Calculated properties

Within DFT (r2SCAN), an O atom (bonded to 4 In; 2.90 Å from the defect) at interstitial H (charge -1; as a hydroxyl; nearest metals In at 2.6 Å, In at 2.6 Å, In at 2.7 Å, In at 2.8 Å and In at 3.1 Å) in In-Ga-Zn oxide (amorphous, 10:1:1 metal atomic ratio) (remark: not checked against measurements; a learned potential made the glass; it may ionize in a larger cell; metals trap two of the electrons, and in HSE06 such forms are almost never as stable as charge +1; without the cell's charged background, about 0.2 eV higher per unit of positive charge; with the core hole its sign may differ) is found to have an initial-state oxygen 1s core-electron binding energy minus its mean value in the film without defects of 0.62 eV and an initial-state chemical shift of the O 1s XPS binding energy from the same atom's defect-free value of 0.33 eV.